Relaxed structures from a DFT study of interstitial H near the interface of SiO2 on the polar faces of 4H-SiC (model 3)

They can include metastable forms and reference structures, such as a clean host or a free molecule. Learned potentials proposed many of the starting structures, and made any amorphous part.

A periodic cell (C91H9O62Si119, charge -1), relaxed in r2SCAN:
281
Lattice="11.0972 0 0 -0.4268 11.089 0 -0.2774 0.1456 26.3739" pbc="T T T"
C 4.123 4.511 0.599
C 3.261 7.5 0.586
C 0.031 0.067 0.747
C 8.034 0.793 0.676
C 5.023 1.542 0.703
C 10.13 3.02 0.732
C 7.137 3.76 0.676
C 1.157 5.229 0.742
C 5.497 9.696 0.689
C 1.955 2.198 0.759
C 9.305 5.972 0.795
C 6.353 6.68 0.78
C 0.327 8.186 0.785
C 8.494 8.986 0.818
C 2.41 10.426 0.854
Si 3.715 2.77 1.228
Si 2.87 5.769 1.243
Si 5.022 7.951 1.193
Si 9.764 1.271 1.27
Si 6.737 2.026 1.304
Si 0.726 3.511 1.336
Si 8.847 4.248 1.315
Si 5.854 4.977 1.307
Si 4.191 10.898 1.284
Si -0.099 6.467 1.359
Si 8.039 7.205 1.356
Si 2.032 8.662 1.36
Si 10.22 9.455 1.391
Si 7.154 10.194 1.361
Si 1.621 0.552 1.622
C 9.728 1.284 3.203
C 6.726 2.026 3.202
C 3.721 2.769 3.167
C 0.746 3.509 3.233
C 8.854 4.243 3.216
C 5.858 4.98 3.201
C 2.886 5.739 3.172
C 8.023 7.223 3.241
C 5.018 7.945 3.171
C 7.166 10.169 3.243
C 4.165 10.899 3.208
C -0.095 6.468 3.25
C 2.039 8.675 3.259
C 10.176 9.433 3.278
C 1.61 0.554 3.415
Si 6.3 0.301 3.844
Si 8.437 2.515 3.833
Si 5.435 3.26 3.818
Si 2.461 4.014 3.82
Si 7.575 5.481 3.834
Si 4.588 6.233 3.813
Si 6.715 8.436 3.835
Si 3.754 9.166 3.841
Si 3.343 1.054 3.883
Si 0.309 1.802 3.904
Si 10.565 4.746 3.855
Si 1.616 6.953 3.862
Si 9.729 7.705 3.876
Si 0.769 9.892 3.937
Si 8.877 10.658 3.866
C 6.303 0.299 5.745
C 8.438 2.518 5.739
C 5.443 3.259 5.724
C 2.464 4.007 5.734
C 7.579 5.48 5.737
C 4.589 6.222 5.726
C 6.724 8.432 5.743
C 3.329 1.052 5.776
C 0.321 1.795 5.79
C 10.573 4.746 5.757
C 1.614 6.956 5.764
C 9.724 7.701 5.773
C 3.743 9.177 5.753
C 0.762 9.907 5.818
C 8.872 10.653 5.767
Si 6.725 2.026 6.35
Si 5.866 4.99 6.345
Si 1.612 0.559 6.402
Si 9.714 1.29 6.383
Si 3.742 2.779 6.368
Si 0.76 3.521 6.383
Si 8.865 4.249 6.356
Si 2.892 5.727 6.37
Si -0.092 6.471 6.387
Si 8.009 7.207 6.364
Si 5.017 7.94 6.365
Si 2.046 8.675 6.403
Si 10.146 9.421 6.41
Si 7.158 10.152 6.367
Si 4.173 10.897 6.378
C 6.724 2.023 8.238
C 8.874 4.252 8.244
C 5.866 4.989 8.239
C 1.607 0.558 8.303
C 9.719 1.284 8.264
C 3.736 2.777 8.256
C 0.764 3.518 8.279
C 2.886 5.728 8.27
C -0.087 6.479 8.284
C 8.017 7.207 8.256
C 5.013 7.937 8.263
C 2.039 8.679 8.301
C 10.148 9.424 8.308
C 7.16 10.144 8.262
C 4.165 10.895 8.268
Si 7.158 3.757 8.838
Si 10.992 0.062 8.933
Si 8.011 0.785 8.866
Si 5.006 1.54 8.874
Si 2.043 2.287 8.921
Si 10.149 3.008 8.878
Si 4.156 4.494 8.89
Si 1.184 5.244 8.915
Si 9.302 5.984 8.884
Si 6.311 6.716 8.87
Si 3.31 7.443 8.923
Si 0.333 8.2 8.947
Si 8.446 8.919 8.922
Si 5.448 9.661 8.886
Si 2.461 10.406 8.918
C 8.005 0.773 10.742
C 7.164 3.758 10.706
C -0.112 0.069 10.849
C 4.997 1.539 10.762
C 2.047 2.292 10.834
C 10.151 2.997 10.762
C 4.148 4.494 10.788
C 1.178 5.246 10.821
C 9.32 5.987 10.774
C 6.32 6.718 10.753
C 3.301 7.437 10.839
C 8.457 8.909 10.842
C 5.445 9.654 10.776
C 2.457 10.41 10.818
C 0.338 8.214 10.874
Si 6.724 2.026 11.29
Si 8.882 4.251 11.318
Si 5.877 4.989 11.313
Si 1.609 0.563 11.446
Si 9.669 1.297 11.433
Si 0.742 3.52 11.419
Si 8.026 7.163 11.443
Si 5.026 7.923 11.396
Si 7.156 10.142 11.394
Si 4.174 10.895 11.396
Si 3.763 2.784 11.472
Si 2.874 5.707 11.481
Si -0.084 6.483 11.472
Si 2.052 8.701 11.498
Si 10.151 9.442 11.522
C 6.719 2.005 13.103
C 8.909 4.262 13.142
C 5.86 4.994 13.131
C 1.61 0.595 13.331
C 0.712 3.525 13.303
C 5.032 7.889 13.273
C 7.143 10.118 13.272
C 4.193 10.89 13.282
C 9.616 1.307 13.362
C 2.869 5.684 13.447
C -0.059 6.494 13.397
C 8.03 7.118 13.374
C 2.084 8.729 13.438
C 3.795 2.789 13.457
C 10.157 9.468 13.491
Si 6.326 0.341 13.782
Si 3.364 1.031 13.926
Si 0.243 1.802 13.852
Si 8.287 2.661 13.87
Si 5.651 3.308 13.899
Si 10.516 4.766 13.899
Si 7.539 5.273 13.891
Si 4.637 6.147 13.871
Si 6.743 8.36 13.855
Si 1.655 7.004 14.049
Si 9.718 7.69 14.028
Si 3.858 9.169 13.972
Si 8.78 10.669 14.01
Si 2.392 3.921 14.052
Si 0.811 10 14.078
C 7.167 3.736 15.12
O 6.444 0.562 15.399
O 3.429 0.849 15.55
O 0.098 1.867 15.466
O 10.212 4.826 15.531
O 4.864 5.948 15.481
H 9.703 7.656 15.511
O 6.706 8.26 15.482
O 4.227 9.15 15.606
O 8.456 10.688 15.646
O 2.056 3.638 15.687
O 1.781 7.208 15.687
O 1.02 10.248 15.725
H 7.172 3.73 16.205
Si 1.022 2.646 16.534
Si 5.548 8.75 16.506
Si 7.106 11.112 16.467
Si 2.411 0.166 16.607
Si 10.521 4.88 17.117
Si 4.717 6.044 17.079
Si 1.875 6.758 17.242
O 1.714 1.445 17.349
O 6.297 9.956 17.291
O 7.904 1.21 17.477
O 0.011 3.425 17.526
O 0.602 5.867 17.502
O 3.183 5.861 17.488
O 5.21 7.534 17.515
O 5.519 4.854 17.794
O 2.742 10.524 17.814
O 9.338 5.486 18.044
O 1.849 7.844 18.434
Si 7.6 1.67 18.978
O 7.044 3.186 19.021
Si 5.728 4.105 19.214
O 10.54 7.631 19.444
Si 2.602 10.519 19.433
Si 9.653 6.256 19.471
O 4.47 3.176 19.632
O 6.522 0.687 19.696
Si 0.941 8.209 19.748
O 8.996 1.604 19.794
O 1.171 9.827 19.831
O 3.846 9.596 19.922
O 8.202 6.662 20.025
O 3.087 0.931 20.052
O 5.978 5.237 20.333
O 10.444 5.155 20.375
O 5.941 7.898 20.481
Si 3.847 2.179 20.766
Si 6.789 6.56 20.792
Si 4.804 8.915 21.041
O 1.397 7.635 21.193
Si 6.274 0.598 21.315
Si 9.048 1.69 21.405
O 5.028 1.554 21.681
O 2.896 3.033 21.74
O 5.581 10.157 21.749
O 9.382 3.196 21.836
Si 10.35 4.484 21.846
O 10.133 0.671 22.011
O 7.601 1.228 21.99
O 3.881 8.037 22.009
O 2.755 5.667 22.091
Si 2.5 7.258 22.339
O 7.105 6.375 22.367
O 0.673 4.095 22.477
Si 2.279 4.226 22.641
O 9.639 5.569 22.786
O 8.817 9.614 23.249
Si 8.244 5.996 23.443
Si 9.518 11.058 23.453
O 2.102 7.617 23.877
O -0.107 11.065 24.112
O 2.705 4.131 24.211
O 8.643 7.276 24.319
O 6.445 8.674 24.346
Si 8.041 8.753 24.388
O 9.018 0.802 24.468
O 7.755 4.895 24.49
O 3.812 9.373 24.497
O 5.268 4.078 24.616
O 7.159 2.409 24.668
O 4.065 6.358 24.669
O 5.946 11.069 24.701
Si 3.363 7.832 25.037
Si 3.913 4.813 25.091
Si 7.569 0.95 25.192
Si 6.753 3.851 25.195
Si 5.299 9.588 25.164
Si 0.822 0.422 25.569
O 1.345 2.001 25.712
H 4.892 8.025 25.701
O 8.494 9.426 25.783
O 1.738 10.588 25.808
H 4.756 1.653 25.978
H 9.885 3.188 26.007
H 0.823 5.373 26.017
H 9.053 6.145 26.08
H 6.156 6.769 26.061
H 0.064 8.336 26.061

A periodic cell (C91H9O62Si119, charge -1), relaxed in r2SCAN:
281
Lattice="11.0972 0 0 -0.4268 11.089 0 -0.2774 0.1456 26.3739" pbc="T T T"
C 7.991 0.816 0.629
C 4.113 4.496 0.596
C 3.265 7.488 0.58
C 0.071 0.053 0.71
C 5.015 1.53 0.696
C 1.959 2.19 0.744
C 10.115 2.969 0.742
C 7.126 3.764 0.662
C 1.144 5.216 0.737
C 6.297 6.7 0.745
C 5.521 9.649 0.666
C 9.297 5.943 0.779
C 0.315 8.183 0.793
C 8.498 8.921 0.769
C 2.425 10.411 0.83
Si 3.705 2.753 1.23
Si 9.745 1.178 1.321
Si 6.727 2.028 1.293
Si 0.706 3.485 1.324
Si 8.854 4.219 1.31
Si 5.842 4.979 1.291
Si 2.854 5.742 1.253
Si 8.023 7.181 1.31
Si 5.014 7.951 1.285
Si 4.197 10.88 1.27
Si -0.112 6.463 1.355
Si 2.012 8.663 1.36
Si 10.183 9.48 1.409
Si 7.232 10.196 1.363
Si 1.623 0.543 1.604
H 8.935 10.723 1.979
C 6.728 2.029 3.192
C 3.721 2.768 3.161
C 0.753 3.509 3.223
C 8.847 4.253 3.21
C 5.855 4.984 3.184
C 2.883 5.736 3.168
C -0.099 6.458 3.244
C 8.014 7.225 3.208
C 5.007 7.943 3.186
C 7.131 10.162 3.245
C 4.164 10.895 3.191
C 9.742 1.355 3.256
C 2.044 8.671 3.252
C 10.201 9.405 3.297
C 1.609 0.551 3.401
Si 6.297 0.302 3.837
Si 8.441 2.532 3.843
Si 5.437 3.259 3.808
Si 2.457 4.01 3.815
Si 10.564 4.739 3.846
Si 7.575 5.489 3.819
Si 4.581 6.221 3.815
Si 6.72 8.441 3.832
Si 3.744 9.174 3.845
Si 8.885 10.674 3.771
Si 3.338 1.051 3.87
Si 0.313 1.814 3.91
Si 1.607 6.951 3.856
Si 9.728 7.699 3.867
Si 0.769 9.887 3.936
C 6.3 0.303 5.738
C 8.428 2.523 5.745
C 5.44 3.262 5.715
C 2.462 4.007 5.727
C 10.571 4.742 5.75
C 7.576 5.482 5.725
C 4.585 6.222 5.72
C 6.722 8.43 5.735
C 3.741 9.178 5.749
C 8.869 10.653 5.735
C 3.33 1.05 5.765
C 0.329 1.795 5.793
C 1.61 6.956 5.757
C 9.716 7.696 5.765
C 0.765 9.908 5.815
Si 6.721 2.028 6.345
Si 8.861 4.249 6.35
Si 5.865 4.99 6.337
Si 7.168 10.157 6.346
Si 1.613 0.558 6.398
Si 9.711 1.281 6.362
Si 3.741 2.779 6.358
Si 0.758 3.519 6.379
Si 2.887 5.727 6.364
Si -0.098 6.469 6.377
Si 8.007 7.206 6.357
Si 5.017 7.942 6.358
Si 2.041 8.676 6.398
Si 10.135 9.427 6.388
Si 4.174 10.899 6.372
C 6.718 2.023 8.234
C 3.733 2.777 8.248
C 8.871 4.255 8.238
C 5.863 4.99 8.232
C 8.013 7.207 8.249
C 7.157 10.145 8.25
C 1.607 0.558 8.298
C 9.716 1.285 8.253
C 0.762 3.52 8.274
C 2.883 5.729 8.262
C -0.09 6.479 8.276
C 5.01 7.937 8.256
C 2.036 8.679 8.295
C 10.145 9.424 8.294
C 4.162 10.896 8.261
Si 7.155 3.757 8.83
Si 10.987 0.061 8.92
Si 8.009 0.785 8.853
Si 5.003 1.54 8.866
Si 2.04 2.287 8.913
Si 10.145 3.007 8.867
Si 4.153 4.494 8.88
Si 1.18 5.245 8.907
Si 9.299 5.985 8.876
Si 6.308 6.717 8.861
Si 3.307 7.443 8.914
Si 0.328 8.202 8.935
Si 8.443 8.922 8.909
Si 5.447 9.662 8.875
Si 2.458 10.406 8.911
C 8.001 0.774 10.733
C 7.159 3.759 10.699
C 6.316 6.719 10.746
C 10.982 0.069 10.839
C 4.992 1.539 10.756
C 2.043 2.293 10.827
C 10.146 2.997 10.753
C 4.144 4.494 10.78
C 1.174 5.247 10.813
C 9.316 5.988 10.767
C 3.298 7.438 10.831
C 8.453 8.91 10.832
C 5.441 9.655 10.767
C 2.454 10.41 10.811
C 0.335 8.215 10.864
Si 6.72 2.026 11.28
Si 8.878 4.251 11.307
Si 5.873 4.99 11.305
Si 1.604 0.564 11.435
Si 9.665 1.297 11.421
Si 0.737 3.521 11.409
Si 8.022 7.165 11.432
Si 5.022 7.924 11.387
Si 7.153 10.143 11.383
Si 4.17 10.895 11.387
Si 3.759 2.784 11.463
Si 2.87 5.707 11.47
Si -0.088 6.484 11.46
Si 2.048 8.702 11.488
Si 10.147 9.443 11.509
C 6.714 2.005 13.094
C 8.904 4.263 13.133
C 5.855 4.995 13.124
C 1.605 0.596 13.323
C 0.707 3.526 13.294
C 5.027 7.89 13.265
C 7.138 10.118 13.262
C 4.188 10.891 13.275
C 9.611 1.307 13.353
C 2.864 5.685 13.437
C -0.064 6.495 13.386
C 8.026 7.119 13.365
C 2.079 8.73 13.431
C 3.79 2.79 13.45
C 10.153 9.468 13.48
Si 6.321 0.341 13.77
Si 0.238 1.803 13.841
Si 6.739 8.361 13.844
Si 3.359 1.032 13.916
Si 8.283 2.662 13.859
Si 5.646 3.309 13.89
Si 10.512 4.767 13.885
Si 7.535 5.274 13.882
Si 4.631 6.148 13.861
Si 2.387 3.923 14.042
Si 1.649 7.004 14.036
Si 9.714 7.692 14.017
Si 3.853 9.169 13.963
Si 8.776 10.669 13.997
Si 0.805 10.001 14.067
C 7.163 3.737 15.111
O 6.438 0.558 15.39
O 3.422 0.854 15.542
O 0.091 1.871 15.456
O 10.21 4.832 15.519
O 4.85 5.95 15.475
H 9.7 7.658 15.501
O 6.701 8.26 15.472
O 4.22 9.149 15.6
O 8.453 10.684 15.635
O 2.048 3.645 15.68
O 1.772 7.202 15.677
O 1.012 10.251 15.717
H 7.17 3.73 16.196
Si 1.012 2.653 16.522
Si 5.544 8.75 16.495
Si 7.103 11.107 16.452
Si 2.399 0.174 16.594
Si 10.51 4.885 17.103
Si 4.709 6.048 17.071
Si 1.864 6.758 17.23
O 1.704 1.452 17.341
O 6.294 9.955 17.283
O 7.903 1.207 17.461
O -0.001 3.431 17.517
O 0.588 5.873 17.505
O 3.175 5.87 17.493
O 5.207 7.535 17.51
O 5.513 4.857 17.787
O 2.729 10.535 17.808
O 9.318 5.496 18.021
O 1.831 7.855 18.417
Si 7.603 1.664 18.96
O 7.045 3.18 19.008
Si 5.728 4.099 19.197
Si 9.628 6.269 19.444
O 10.509 7.649 19.42
Si 2.586 10.531 19.422
O 4.471 3.165 19.613
O 6.523 0.682 19.682
Si 0.912 8.221 19.718
O 9 1.592 19.774
O 1.157 9.834 19.826
O 3.835 9.613 19.912
O 8.177 6.674 20.008
O 3.068 0.938 20.058
O 5.974 5.22 20.329
O 10.43 5.17 20.343
O 5.884 7.872 20.499
Si 3.849 2.181 20.756
Si 6.77 6.551 20.785
Si 4.779 8.93 21.037
O 1.359 7.63 21.166
Si 6.279 0.6 21.299
Si 9.059 1.681 21.385
O 5.028 1.546 21.669
O 2.922 3.057 21.738
O 5.582 10.158 21.744
O 9.41 3.187 21.804
Si 10.356 4.489 21.81
O 10.135 0.659 22
O 7.606 1.233 21.97
O 3.817 8.119 22.035
O 2.781 5.699 22.082
Si 2.466 7.277 22.302
O 0.692 4.131 22.433
O 7.097 6.374 22.36
Si 2.294 4.253 22.623
O 9.636 5.562 22.753
O 8.753 9.637 23.23
Si 8.251 5.992 23.421
Si 9.507 11.06 23.449
O 2.01 7.608 23.852
O -0.116 11.039 24.104
O 2.707 4.185 24.198
O 8.666 7.279 24.276
O 9.01 0.832 24.442
Si 8.058 8.743 24.393
O 7.77 4.907 24.483
O 6.451 8.626 24.491
O 7.126 2.44 24.611
O 5.277 4.15 24.594
O 5.948 11.106 24.636
O 4.058 6.406 24.741
O 3.967 9.106 24.669
Si 3.912 4.826 25.108
Si 3.163 7.74 25.054
Si 7.571 1.008 25.172
Si 6.754 3.876 25.186
Si 5.388 9.679 25.19
Si 0.851 0.401 25.557
O 1.392 1.978 25.687
O 8.553 9.421 25.756
O 1.776 10.552 25.768
H 4.746 1.659 25.97
H 9.867 3.132 26.016
H 0.812 5.361 26.012
H 6.036 6.848 26.024
H 9.065 6.106 26.065
H 0.037 8.341 26.068

A periodic cell (C91H9O62Si119, net moment 1 μB), relaxed in r2SCAN:
281
Lattice="11.0972 0 0 -0.4268 11.089 0 -0.2774 0.1456 26.3739" pbc="T T T"
C 3.298 7.506 0.543
C 8.041 0.769 0.641
C 4.124 4.491 0.605
C 0.05 0.08 0.697
C 5.011 1.527 0.749
C 10.136 3.024 0.73
C 7.137 3.746 0.669
C 1.154 5.233 0.74
C 1.974 2.22 0.818
C 9.288 5.969 0.791
C 6.301 6.725 0.762
C 0.332 8.18 0.76
C 8.482 8.973 0.757
C 5.41 9.722 0.912
C 2.407 10.44 0.881
Si 2.871 5.753 1.242
Si 9.772 1.271 1.255
Si 6.74 2.011 1.302
Si 3.721 2.771 1.285
Si 8.845 4.244 1.319
Si 5.851 4.981 1.293
Si 8.018 7.209 1.333
Si 4.998 7.958 1.324
Si 2.031 8.671 1.345
Si 10.217 9.462 1.345
Si 0.725 3.519 1.362
Si -0.111 6.466 1.357
Si 7.16 10.189 1.368
Si 4.133 10.943 1.443
Si 1.606 0.561 1.64
C 9.724 1.284 3.189
C 6.726 2.021 3.2
C 3.718 2.776 3.201
C 0.738 3.516 3.247
C 8.848 4.243 3.215
C 5.855 4.984 3.189
C 2.881 5.745 3.166
C -0.104 6.472 3.242
C 8.008 7.225 3.223
C 4.998 7.945 3.219
C 2.035 8.676 3.245
C 10.163 9.437 3.242
C 7.163 10.17 3.246
C 4.135 10.923 3.305
C 1.596 0.557 3.427
Si 8.434 2.515 3.835
Si 5.437 3.262 3.83
Si 2.452 4.021 3.838
Si 7.57 5.483 3.834
Si 4.579 6.22 3.836
Si 6.298 0.307 3.874
Si 3.316 1.074 3.939
Si 0.295 1.807 3.914
Si 10.555 4.751 3.864
Si 1.605 6.955 3.863
Si 9.717 7.709 3.864
Si 6.717 8.439 3.853
Si 3.728 9.175 3.886
Si 0.753 9.892 3.933
Si 8.874 10.66 3.866
C 8.43 2.519 5.737
C 5.438 3.261 5.73
C 2.453 4.014 5.742
C 7.57 5.483 5.734
C 4.579 6.219 5.735
C 6.714 8.435 5.748
C 6.298 0.302 5.761
C 3.309 1.062 5.809
C 0.308 1.799 5.794
C 10.562 4.752 5.758
C 1.604 6.96 5.761
C 9.712 7.706 5.761
C 3.728 9.177 5.775
C 0.75 9.907 5.813
C 8.865 10.655 5.763
Si 1.594 0.561 6.419
Si 9.704 1.292 6.39
Si 6.719 2.03 6.363
Si 3.733 2.789 6.386
Si 0.748 3.526 6.392
Si 8.855 4.251 6.361
Si 5.86 4.99 6.357
Si 2.879 5.732 6.383
Si -0.104 6.476 6.389
Si 8.001 7.208 6.369
Si 5.007 7.94 6.38
Si 2.029 8.676 6.417
Si 10.135 9.422 6.414
Si 7.153 10.155 6.379
Si 4.161 10.903 6.397
C 6.714 2.026 8.244
C 8.863 4.254 8.244
C 5.856 4.992 8.244
C 1.592 0.559 8.31
C 9.707 1.286 8.266
C 3.726 2.783 8.265
C 0.753 3.521 8.281
C 2.874 5.733 8.274
C -0.098 6.483 8.282
C 8.007 7.208 8.255
C 5.003 7.939 8.269
C 2.025 8.681 8.306
C 10.137 9.425 8.307
C 7.151 10.146 8.266
C 4.154 10.898 8.277
Si 7.148 3.76 8.846
Si 10.978 0.063 8.941
Si 8 0.788 8.873
Si 4.996 1.544 8.883
Si 2.031 2.29 8.928
Si 10.137 3.01 8.883
Si 4.145 4.499 8.899
Si 1.172 5.247 8.92
Si 9.292 5.985 8.888
Si 6.302 6.718 8.877
Si 3.298 7.446 8.931
Si 8.436 8.92 8.928
Si 5.438 9.663 8.893
Si 2.448 10.408 8.927
Si 0.32 8.202 8.954
C 7.993 0.775 10.745
C 7.152 3.761 10.709
C 4.985 1.541 10.766
C 2.035 2.295 10.836
C 10.138 2.999 10.763
C 4.137 4.498 10.792
C 1.166 5.248 10.821
C 9.308 5.989 10.774
C 6.309 6.721 10.756
C 3.289 7.44 10.841
C 8.446 8.91 10.842
C 5.433 9.656 10.777
C 2.444 10.412 10.82
C 10.971 0.07 10.851
C 0.326 8.216 10.875
Si 6.712 2.028 11.295
Si 8.87 4.253 11.321
Si 5.866 4.992 11.319
Si 1.595 0.565 11.448
Si 9.656 1.299 11.437
Si 0.729 3.522 11.422
Si 8.014 7.165 11.447
Si 5.014 7.926 11.4
Si 7.145 10.143 11.397
Si 4.16 10.896 11.399
Si 3.751 2.787 11.477
Si 2.862 5.709 11.485
Si -0.096 6.485 11.474
Si 2.039 8.703 11.503
Si 10.138 9.443 11.525
C 6.706 2.006 13.105
C 8.896 4.263 13.143
C 5.848 4.995 13.134
C 1.596 0.597 13.329
C 0.7 3.526 13.303
C 5.019 7.892 13.274
C 7.13 10.119 13.27
C 4.178 10.891 13.281
C 9.604 1.309 13.363
C 2.856 5.686 13.445
C -0.072 6.495 13.396
C 8.018 7.119 13.376
C 2.07 8.73 13.44
C 3.782 2.791 13.458
C 10.143 9.469 13.488
Si 6.31 0.34 13.777
Si 3.35 1.033 13.923
Si 0.231 1.803 13.852
Si 8.274 2.663 13.872
Si 5.638 3.31 13.903
Si 10.504 4.767 13.896
Si 7.527 5.275 13.894
Si 4.623 6.15 13.869
Si 6.73 8.362 13.856
Si 1.642 7.004 14.047
Si 9.706 7.692 14.029
Si 3.844 9.17 13.975
Si 8.767 10.67 14.008
Si 2.379 3.923 14.053
Si 0.794 10.002 14.075
C 7.155 3.738 15.121
O 6.419 0.551 15.394
O 3.408 0.855 15.546
O 0.09 1.865 15.466
O 10.2 4.827 15.526
O 4.846 5.957 15.479
H 9.693 7.66 15.512
O 6.694 8.263 15.483
O 4.214 9.15 15.609
O 8.442 10.686 15.642
O 2.041 3.644 15.689
O 1.77 7.199 15.685
O 0.995 10.252 15.721
H 7.163 3.732 16.206
Si 1.009 2.649 16.534
Si 5.537 8.752 16.508
Si 7.089 11.11 16.454
Si 2.385 0.173 16.596
Si 10.507 4.876 17.11
Si 4.709 6.049 17.076
Si 1.863 6.746 17.236
O 6.288 9.959 17.293
O 7.881 1.232 17.439
O 1.7 1.449 17.354
O -0.008 3.423 17.525
O 0.587 5.862 17.507
O 3.177 5.86 17.498
O 5.202 7.536 17.52
O 5.524 4.856 17.775
O 2.717 10.519 17.795
O 9.319 5.483 18.033
O 1.83 7.84 18.425
Si 7.596 1.675 18.943
O 7.051 3.193 19.029
Si 5.723 4.104 19.19
O 10.519 7.624 19.443
Si 2.612 10.492 19.407
Si 9.649 6.237 19.459
O 4.461 3.167 19.585
O 6.516 0.689 19.66
O 9 1.569 19.742
Si 0.919 8.202 19.729
O 3.856 9.53 19.827
O 1.183 9.812 19.848
O 3.146 0.884 20.072
O 8.209 6.625 20.053
O 10.46 5.124 20.339
O 5.945 5.235 20.319
O 5.968 7.886 20.526
Si 3.878 2.174 20.739
Si 6.792 6.522 20.807
Si 4.796 8.905 20.981
O 1.362 7.601 21.179
Si 6.278 0.611 21.274
Si 9.079 1.621 21.349
O 5.09 1.625 21.666
O 2.925 3.019 21.722
O 5.472 10.193 21.71
O 9.439 3.116 21.799
Si 10.38 4.423 21.793
O 10.178 0.595 21.92
O 7.643 1.149 21.956
O 3.849 8.057 21.965
O 2.789 5.658 22.085
Si 2.497 7.241 22.276
O 0.707 4.074 22.441
O 7.112 6.259 22.377
Si 2.306 4.208 22.614
O 9.655 5.477 22.753
O 9.467 9.476 23.331
Si 8.274 5.895 23.425
Si 9.739 11.067 23.403
O 6.912 8.806 23.514
O 2.113 7.595 23.849
O 0.515 0.274 24.038
O 2.725 4.138 24.192
Si 8.378 8.689 24.221
O 8.742 7.15 24.323
O 9.068 0.656 24.376
O 7.781 4.82 24.494
O 4.249 8.936 24.512
O 5.283 3.997 24.624
Si 5.826 9.338 24.622
O 6.036 10.97 24.617
O 7.204 2.336 24.656
O 4.144 6.314 24.742
Si 3.3 7.685 25.005
Si 7.651 0.877 25.143
Si 3.939 4.74 25.106
Si 6.778 3.779 25.192
Si 0.927 0.514 25.562
O 8.39 9.359 25.696
O 1.428 2.077 25.76
O 1.832 10.645 25.805
H 4.701 1.584 26.027
H 9.903 3.211 26.005
H 0.812 5.354 26.015
H 6.043 6.881 26.039
H 0.073 8.315 26.035
H 9.042 6.127 26.077
H 4.929 10.068 26.243
